Simulation summary

When AgCu5S4 (Cm) is calculated with r2SCAN (remark: the magnetic order is undecided), the net magnetization is 0.1 μ_B/atom.